Calculated properties

Formula, Space group, Case, Method, Remark, Result
In6AlP2As5, Cm, "neutral In vacancy (site 3 of 6), 42-atom cell", r2SCAN+D4, -, calculated largest eigenvalue gap in the neighborhood of the Fermi level 0.248 eV; calculated E_LUMO − E_HOMO 0.000 eV
InBiSe2, R3m, -, DFT-HSE06, -, calculated largest eigenvalue gap in the neighborhood of the Fermi level 0.844 eV; calculated E_LUMO − E_HOMO 0.844 eV
monoclinic Al5As3Se3, "Pm, monoclinic", "neutral arsenic-site vacancy (site 2 of 2), supercell of 33 atoms", rMS-RPBEl, doubtful, calculated largest eigenvalue gap in the neighborhood of the Fermi level 0.465 eV
Rb4Sn2Te9I, P1, far pair, mBEEF, -, calculated largest eigenvalue gap in the neighborhood of the Fermi level 0.576 eV; calculated E_LUMO − E_HOMO 0.576 eV